1. monoclinic K2CaThTe4 (space group P2/m): r2SCAN+rVV10 shifted to the HSE06 gap 589 nm refractive index for polarization 31° off the c-axis 2.54, index of refraction at 589 nm along a principal axis tilted 12° from a 2.78, index of refraction along b at a wavelength of 589 nm 2.80
2. monoclinic AgPbPuSe3 (space group P2_1/m): r2SCAN+rVV10 saturation magnetic polarisation J_s 0.37 T
3. LiTiSi2O6 pyroxene: hybrid DFT (HSE06) calculated minimum direct band gap 2.94 eV
4. Li2SrSiSe4 (space group I-42m): hybrid DFT (HSE06) calculated E_g 2.84 eV
5. orthorhombic Cu6InAl6 (space group Immm): DFT (r2SCAN) energy width ΔE of the hyperbolic window 0.00 eV, mean imaginary dielectric constant ε₂ due to interband transitions at wavelengths of 800 to 2500 nm 56
6. triclinic K4CrO4 (space group P-1): r2SCAN+U zz component of the Cr electric-field-gradient tensor in its principal axis system 1.63 ×10²¹ V/m², EFG asymmetry (Cr) 0.89, size of the Cr NMR quadrupolar coupling C_Q 5.93 MHz, maximum chromium nuclear quadrupole resonance (NQR) frequency 3.33 MHz
7. cubic CoNiCuAl (space group F-43m): DFT (r2SCAN) C11 199 GPa, C12 146 GPa, C44 142 GPa
8. hexagonal Ca2Ni3Zn (space group P6_3/mmc): DFT (r2SCAN) density of states at the Fermi energy 0.59 per eV per atom
9. monoclinic Sc3Rh7P4 (space group C2/m): DFT (r2SCAN) elastic shear modulus 82.9 GPa, modulus of elasticity 218 GPa, negative ratio of transverse to axial strain 0.31, mass density 7.93 g/cm^3, bulk modulus 194 GPa, elastic anisotropy (universal index) 0.17
10. monoclinic Mg2ZnAl3 (space group Cm): DFT (r2SCAN) absorptive part of the interband relative permittivity at 3 eV 14, absorptive part of the interband relative permittivity at 5 eV 2.1
11. rhombohedral BaY(BO3)2 (space group R-3): hybrid DFT (HSE06) calculated E_g 0.00 eV
12. trigonal YAlIrO6 (space group P-31c): DFT (r2SCAN) Al–O nearest-neighbor distance 1.90 Å, Ir–O nearest-neighbor distance 1.93 Å, Y–O nearest-neighbor distance 2.29 Å
13. Tl3LaEr2Te6 (space group C2/m): r2SCAN+rVV10 (remark: 4f levels left out) E_hull 5 meV/atom, mass density 7.38 g/cm^3, heat of formation with spin-orbit effects included -1.209 eV/atom
14. orthorhombic K2UI5 (space group Pnma): r2SCAN+U average partial charge on potassium by Bader partitioning 0.85 e, average partial charge on uranium by Bader partitioning 1.90 e, average partial charge on iodine by Bader partitioning -0.72 e
15. Li3PmSc2S6 (space group C2/m): DFT (r2SCAN) DOS effective mass m_d* of the conduction band 1.2 mₑ, electron effective density of states (Nc) at 300 K 3.4e+19 cm⁻³, energy distance from the lowest conduction band to the next 0.38 eV, effective mass of holes 0.94 mₑ, DOS effective mass m*_DOS (holes) 2.8 mₑ, N_V (300 K) 1.2e+20 cm⁻³
16. orthorhombic SrLaPt (space group Pmmn): r2SCAN+rVV10 ρλ product along the least favorable axis 31.2 ×10⁻¹⁶ Ω m²